DFT (r2SCAN) run on Be4H7Br [Pmn21] finished: mean Bader atomic volume of beryllium = 2.1 Å^3, mean Bader atomic volume of hydrogen = 11.4 Å^3, mean Bader atomic volume of bromine = 34.1 Å^3
DFT (r2SCAN) run on tetragonal ordered Mg0.5Zn0.5Pt [#139] finished: mean Bader atomic volume of magnesium = 4.9 Å^3, mean Bader atomic volume of platinum = 21.4 Å^3, mean Bader atomic volume of zinc = 11.2 Å^3
DFT (r2SCAN) run on cubic barium monofluoride [#217] finished: mean Bader atomic volume of barium = 52.0 Å^3, mean Bader atomic volume of fluorine = 16.3 Å^3
DFT (r2SCAN) run on tetragonal SrFeAuP [#129] finished: mean Bader atomic volume of strontium = 18.8 Å^3, mean Bader atomic volume of iron = 12.1 Å^3, mean Bader atomic volume of gold = 26.4 Å^3, mean Bader atomic volume of phosphorus = 24.8 Å^3
r2SCAN+rVV10 run on C16H14CdN2O6 [C2/c] finished: mean Bader atomic volume of nitrogen = 13.1 Å^3, mean Bader atomic volume of hydrogen = 4.6 Å^3, mean Bader atomic volume of cadmium = 15.2 Å^3, mean Bader atomic volume of carbon = 9.8 Å^3, mean Bader atomic volume of oxygen = 16.6 Å^3
r2SCAN+rVV10 run on rhombohedral GaSbO3 [#148] finished: mean Bader atomic volume of gallium = 6.7 Å^3, mean Bader atomic volume of antimony = 24.3 Å^3, mean Bader atomic volume of oxygen = 13.8 Å^3
DFT (r2SCAN) run on LaNiSi2 [Cmcm] finished: mean Bader atomic volume of lanthanum = 20.6 Å^3, mean Bader atomic volume of nickel = 14.8 Å^3, mean Bader atomic volume of silicon = 18.3 Å^3
DFT (r2SCAN) run on hexagonal Ti6Ge2As [#189] finished: mean Bader atomic volume of titanium = 12.3 Å^3, mean Bader atomic volume of germanium = 24.2 Å^3, mean Bader atomic volume of arsenic = 22.9 Å^3
r2SCAN+rVV10 run on La5Te5S2 [C2/m] finished: mean Bader atomic volume of lanthanum = 23.4 Å^3, mean Bader atomic volume of tellurium = 43.1 Å^3, mean Bader atomic volume of sulfur = 33.1 Å^3
r2SCAN+rVV10 run on trigonal Ta3SeBr7 [#156] finished: mean Bader atomic volume of tantalum = 14.2 Å^3, mean Bader atomic volume of selenium = 27.6 Å^3, mean Bader atomic volume of bromine = 30.3 Å^3
r2SCAN+rVV10 run on LiInSnCl6 [P-31c] finished: mean Bader atomic volume of lithium = 3.6 Å^3, mean Bader atomic volume of indium = 13.6 Å^3, mean Bader atomic volume of tin = 22.3 Å^3, mean Bader atomic volume of chlorine = 30.5 Å^3
r2SCAN+rVV10 run on monoclinic Pb(XeF2)3(AsF6)2 [#12] finished: mean Bader atomic volume of lead = 18.7 Å^3, mean Bader atomic volume of arsenic = 5.0 Å^3, mean Bader atomic volume of xenon = 32.0 Å^3, mean Bader atomic volume of fluorine = 14.6 Å^3